Simulation summary

Calculations on Zn4SSeTe2 (space group P4mm) with LDA yield a density of states N(E) averaged over approximately E_F ± 0.4 eV of 0.219 states/eV per atom. With r2SCAN, we obtain for Mg2SeS (space group P4/mmm) (3 + 3 superlattice) a cell volume per atom of 19 Å^3/atom. With LDA, we obtain for a sheet of PbI2 (two layers, parallel, I over I) an EA of 4.0 eV. Calculations on SnCsBrCl2 (space group P4/mmm) with PBEsol (remark: doubtful: the gap is so narrow that the bands may be inverted) yield an electron band mass of 0.06 m₀. Calculations on SnK2GeSb2 (space group P3m1) (1/1 SL) with TPSS (remark: doubtful: the gap is so narrow that the bands may be inverted) yield an electron band mass of 0.21 m₀. Calculations on a 2D sheet of Ge2Sb2S5 (double layer, interlayer rotation 180°, S–S eclipsed across the interface) with GLLB-SC yield a calculated band gap E_g of 1.1 eV. Calculations on LaScAg2O4 (space group P2/m) (1 + 1 superlattice) with PW91 yield a calculated band gap E_g of 2.4 eV. Calculations on a sheet of GaSe with HSE06 yield an EA of 3.3 eV. With r2SCAN, we obtain for ZnCdSSe (space group P3m1) a cell volume per atom of 24 Å^3/atom. Calculations on NbTaO4F2 (space group Pmmm) (3/3 SL) with PBE yield an electron band mass of 0.60 m₀. With PBE+D3(BJ), we obtain for TaSeS (space group R3m) (2/2 SL) a crystal density of 8.162 g/cm³, a mean nearest-neighbour distance of 2.509 angstrom, a length of lattice vector a of 3.379 angstrom, a c-axis length of 36.05 angstrom, a S–neighbour distance averaged over the 3 closest atoms of 2.467 angstrom and a Se–neighbour distance averaged over the 3 closest atoms of 2.593 angstrom. Calculations on Mn2SbAs (space group P-3m1) (2/2 SL) with MACE-MPA-0 (machine-learned potential) yield a bulk modulus K of 63 GPa. Calculations on HfGeSi2O8 (space group Pmm2) (2 + 2 superlattice) with mBJ yield a calculated band gap E_g of 4.6 eV. With TPSS, we obtain for Cd2ZnN2 (space group I4/mmm) a density of states N(E) averaged over approximately E_F ± 0.4 eV of 0.094 states/eV per atom. With PBE, we obtain for PdNi (space group P-3m1) (4/4 SL) a cell volume per atom of 13 Å^3/atom. Calculations on a 2D sheet of WSeTe (bilayer, 0° twist, Te at the hollow site) with PET-OMat-S+D3(BJ) (machine-learned potential) yield an interlayer binding energy of the bilayer of 0.568 J m-2. Calculations on GaInSeS (space group Pm) (1/1 SL) with PET-OMAD-S (machine-learned potential) yield a formation enthalpy of -0.5 eV atom⁻¹. Calculations on a 2D sheet of NbOS (bilayer, one layer rotated by 180°, O at the hollow site) with PBE (remark: doubtful) yield a workfunction of 6.0 eV. Calculations on In3NAs2 (space group Imm2) with PBEsol yield a cell volume per atom of 23 Å^3/atom. Calculations on GaCuSeS (space group P-4) (2/2 SL) with BLYP yield an electron band mass of 0.06 m₀. Calculations on Ir4ZrCa (space group Pmma) (2/2 SL) with PBE (remark: doubtful: it includes the strain energy of another functional's geometry) yield a formation enthalpy of -0.5 eV atom⁻¹. Calculations on TaSnC2 (space group P63mc) with PET-MAD-S 1.6 (machine-learned potential) yield a formation enthalpy of 0.4 eV atom⁻¹. With HSE06@PBE, we obtain for a 2D sheet of PtS2 (parallel bilayer, S-on-S stacking) a calculated band gap E_g of 2.1 eV. With MACE-MPA-0 (machine-learned potential), we obtain for GaInCu2O4 (space group P-6m2) (2/2 SL) a formation enthalpy of -1.3 eV atom⁻¹.